Calculated properties

Crystal	Symmetry	Case	Functional	Remark	Result
orthorhombic ScRh₄Ga₃	Pmmm	-	SCAN	-	N(E) within ~0.2 eV of EF 0.302 states/eV per atom
tetragonal Hf₄CN	I4₁md	-	MS0	-	N(E) within ~0.4 eV of EF 0.473 states/eV per atom
monoclinic C₁₄H₈S₂	P2₁/c	P = 2 GPa	r²SCAN+D3(BJ)	-	CBM effective mass 1.64 m0
hexagonal CoPtSi	P6₃/mmc	-	revTPSS	doubtful: it includes the strain energy of another functional's geometry	enthalpy of formation -0.49 eV/atom
tetragonal CaLaMn₄As₄	P4/mmm	-	PBEsol+SOC	-	total magnetic moment per atom 1.32 μB per atom
Zn3STe2	P1	-	WC	doubtful	directionally averaged hole effective mass (harmonic mean) 0.428 m0
cubic Mg₆TiS₈	Fm-3m	-	r²SCAN+rVV10	-	CBM effective mass 1.25 m0
CdAl4As2P2S	Pm	-0.75% biaxial strain in the (001) plane	hybrid DFT (HSE06)	-	volume per atom 22.0 Å3/atom
tetragonal V₈Pt	I4/mmm	-	DFT (LDA)	-	N(E) within ~0.2 eV of EF 1.025 states/eV per atom
ZnNi5	P6/mmm	-	PET-OMat-S (machine-learned potential)	without LO-TO splitting	highest phonon wavenumber at q = 0 (without LO–TO splitting) 412 1/cm
monoclinic AgCuGa₂Te₃Se	Pc	-	DFT (r2SCAN)	-	volume per atom 27.7 Å3/atom
orthorhombic ordered MgTe₀.₂Se₀.₈	Immm	+1% (100) biaxial strain	DFT (r2SCAN)	doubtful	CBM effective mass 0.30 m0